Q: What does PET-MAD-S 1.6 (machine-learned potential) give for Ta2VSi6 (C222)?
A: The E_form is -0.45 eV atom⁻¹.

Task: estimate the DFT (PBEsol) result for a neutral interstitial O atom in Al2AsGaP2 (Imm2, orthorhombic) (30-atom cell, from the pure elements).
Answer: defect formation enthalpy ΔHf -2.08 eV

Q: What does PBE+D3(BJ) give for I substituting for Se in Cu3SbSe4 (I-42m) (1 in 16) (remark: doubtful: it includes the strain energy of another functional's geometry)?
A: The substitution energy E_sub is 0.04 eV.

Task: estimate the DFT (PBEsol) result for neutral Ga on the Al site (site 2 of 2) in AlGaInN3 (P3m1, trigonal) (36-atom cell).
Answer: average nearest-neighbor outward relaxation at the defect site 0.049 Å and maximum displacement of a host atom from its unrelaxed position 0.052 Å